Calculations on Ga substituting for Ge (site 2 of 2) in Ge2BiSb3Te8 (P1) (1 in 4) with r2SCAN (remark: doubtful: it includes the strain energy of another functional's geometry) yield a substitution energy of -0.58 eV. Calculations on Pt substituting for Ir in fcc Ir (Fm-3m) (1 in 27) with PBE (remark: doubtful: it includes the strain energy of another functional's geometry) yield a substitution energy of 0.30 eV. With PBE, we obtain for In substituting for Ag (site 8 of 9) in Mg3Ag13 (P4mm) (1 in 26) (remark: doubtful: it includes the strain energy of another functional's geometry) a substitution energy of 0.18 eV. Calculations on a Sn-on-Ga substitution in GaIn₃P₄ (Amm2, #38) (1 in 4) with SevenNet-l3i5 (machine-learned potential) yield a substitution energy of 0.70 eV. Calculations on Sn substituting for Ge (next to 3 Ge and 1 Si) in Ge2Si (Pmn21) (1 in 16) with LAK (remark: doubtful: it includes the strain energy of another functional's geometry) yield a substitution energy of 0.50 eV. With PBEsol, we obtain for an Al-on-Zn substitution in wurtzite zinc monosulfide (1 in 18) a substitution energy of 1.08 eV. With PET-OMat-S+D3(BJ) (machine-learned potential), we obtain for a Sb-on-S substitution (next to 3 Cr) in CrS₂Se₂W (P3m1, #156) (under -2% of biaxial strain in the (0001) plane, 1 in 8) a substitution energy of 1.77 eV. Calculations on a Cl-on-O substitution (site 3 of 4) in Mg₃O₄Zn (Pmm2, #25) (1 in 16) with LAK (remark: doubtful: it includes the strain energy of another functional's geometry) yield a substitution energy of 5.33 eV.